{"formula": "zinc-blende AsGa", "case": "Ir_i, charge +2, spin 1/2, about Cs symmetry, nucleus: As with 4 Ga at 2.45 to 2.46 Å, 6.16 Å from the atom with the most spin, mean of 2 alike", "xc": "HSE", "CQ(⁷⁵As) [MHz]": 13.5, "η_EFG": 0.54, "Voronoi spin population of the atom [electrons]": 0.017, "local s-channel spin population (PAW-sphere projection) [electrons]": 0.002, "spin-up minus spin-down p occupation in the atom's PAW sphere [electrons]": 0.009}